Computed values

According to r2SCAN meta-GGA, BaSrSbCl (space group R3m) has a harmonic mean of the directional hole effective masses of 0.650 m₀.
At the r2SCAN meta-GGA level, Ta4NbW (space group C2/m) (-1.6% biaxial strain in the (010) plane) shows a minimum optical phonon frequency ω<sub>min</sub> at the Γ point (imaginary modes negative) of 110.3 cm⁻¹.
According to SevenNet-0 (machine-learned potential), MgCu4P2 (space group P42/mnm) (-1.6% biaxial strain in the (001) plane) has an average volume per atom of 13.3 A^3/atom.
According to vdW-DF3-opt1, Ga<sub>2</sub>AlBAs<sub>4</sub> (space group P3m1) (on the lattice of Ga2AlBP4) (remark: doubtful: the gap is so narrow that the bands may be crossed or inverted) has a computed energy band gap of 0.12 eV.